Computed values

Al<sub>2</sub>GaInP<sub>3</sub>As in Cm, monoclinic was studied in HSE06, where its calculated electronic band gap equals 2.1 eV.
Sc<sub>6</sub>As<sub>2</sub>PS<sub>3</sub> in C2/m was studied in HSE06, where its DOS near E<sub>F</sub> (about ±0.4 eV) equals 0.323 states/eV per atom.
Within r²SCAN, PbCd<sub>4</sub>Se<sub>5</sub> in Imm2 is found to have a m<sub>e</sub>* of 0.65 m0.
Within HSE06, WTiZrSnS<sub>8</sub> in P-1 is found to have a V/N of 22 Å³ per atom.